Computed values

Formula, Space group, Functional, Density of states within about 0.4 eV of the Fermi level [states/eV per atom]
hexagonal YNiZn4, P-6m2, r2SCAN meta-GGA, 0.520